Computed values

Rb2TeCl4Br2 (I4/mmm, tetragonal) by HSE => volume 33.7 Å³/atom
V3Ni2 (Fmmm) by GGA-PBEsol => volume 11.7 Å³/atom